In experiments on unstrained Fe3O4 (inverse spinel, Fd-3m), the saturation moment per atom is 0.583 μB. HSE06 gives magnetite (Fe3O4) in Fd-3m (+2% uniaxial strain along [110], other dimensions held) a net magnetic moment of 0.57 μB per atom. PBEsol gives VCrF6 in R-3 (on the lattice of CrMoF6) a net magnetic moment of 0.62 μB per atom. r²SCAN gives FeRu2Sr3O9 in Cmcm a net magnetic moment of 0.53 μB per atom. HISS predicts that Co3Pd2Mn in C2/m has a net magnetic moment of 1.85 μB per atom.